binary-encounter-Bethe (BEB) theory on Hartree-Fock orbitals with an ωB97M-V threshold run on gaseous LaCl3(OMe2), name: trichloro(dimethyl ether)lanthanum (remark: not checked against measurements; Hartree-Fock's electronic state may differ from DFT's) finished: total electron-impact ionization cross section at 100 eV = 20.5 Å², total electron-impact ionization cross section at 200 eV = 16.1 Å², total electron-impact ionization cross section at 500 eV = 9.36 Å², total electron-impact ionization cross section at 1000 eV = 5.65 Å²
binary-encounter-Bethe (BEB) theory on Hartree-Fock orbitals with an ωB97M-V threshold run on gaseous RhMeF2, name: difluoro(methyl)rhodium (remark: not checked against measurements; Hartree-Fock's electronic state may differ from DFT's) finished: total electron-impact ionization cross section at 100 eV = 9.02 Å², total electron-impact ionization cross section at 200 eV = 7.98 Å², total electron-impact ionization cross section at 500 eV = 5.13 Å², total electron-impact ionization cross section at 1000 eV = 3.23 Å²